Calculated properties

LDA gives a neutral Ge vacancy defect (Vac$_{Ge}$) in MgGePb$_2$N$_4$ (space group #82) (32-atom cell) an average outward relaxation of the first-neighbor shell around the defect of 0.286 Å and a maximum atomic displacement in the host lattice of 0.330 Å.